Calculated properties

parallel WS2 bilayer whose stacking order changes from AbA BcB to AbA CaC as one layer slides over the other, at 4 GPa vertical pressure, sites listed from the bottom up, capitals for anions / rev-vdW-DF2 (remark: not checked against measurements) / cell parameter a (kept at the isolated-layer value) 3.170 angstrom / change in electrostatic potential difference across the slab (vacuum above minus vacuum below) 226.8 mV / switchable 2D polarization (half the absolute change in out-of-plane dipole moment per unit area) 1.004 pC/m / monolayer (1L) 2D stiffness C11 150.3 N/m / monolayer (1L) 2D stiffness C12 31.2 N/m
reaction intermediate of MoF6 + BCl3 → MoClF5 + BCl2F (ligand exchange, gas phase), 2S+1 = 1, both reactant-side and product-side bonds present / r2SCAN-D4//ωB97X-D3(BJ) (remark: not checked against measurements) / enthalpy minus the summed enthalpies of the isolated reactants, all at 298 K 37.9 kJ/mol
a free-standing (-201) film of 8 cation layers cut from θ (C2/m) Al2O3, indexed on a 11.8 × 2.9 × 5.6 Å cell, bare / LDA on r2SCAN+rVV10 geometries (remark: not checked against measurements) / specific surface energy (mean of both faces) 1.46 J/m² / energy relative to the bulk α (corundum, R-3c) phase 361.4 meV per cation / energy of the crystal that it was cut from relative to the bulk α (corundum, R-3c) phase 127.8 meV per cation / absolute vacuum-level difference between the two surfaces 0.00 eV
amorphous oxide with a metal composition of In:Ga:Zn = 3:1:2, In atom (neighbours O at 2.06, 2.06, 2.11 and 2.14 Å; nearest metal Zn at 3.19 Å; 2.31 Å from the defect) at an O vacancy (charge +2; the missing O was bonded to 2 In and 1 Ga; nearest metals In at 2.3 Å, In at 2.4 Å, Ga at 2.6 Å, Zn at 3.4 Å and Ga at 3.5 Å) / HSE06 on r2SCAN geometries (remark: such values missed their lab check, which had only other elements; a learned potential made the glass) / C_Q(¹¹⁵In) 195 MHz / asymmetry parameter of the nuclear quadrupole interaction 0.52